Computed values

crystal	space group	system	functional	result
Zn5Mg2O7	Imm2, No. 44	ordering with Imm2 symmetry, 43% of pairs unlike	MACE-MPA-0 (machine-learned potential)	relative energy vs. the Imm2 ordering with 29% heteroatomic pairs -2.384 meV atom⁻¹
InZr6Hf	Cmmm, No. 65	ordered Cmmm structure	PET-OMat-S (machine-learned potential)	vt (polycrystal) 2.059 km/s; θD from elastic constants 242.0 K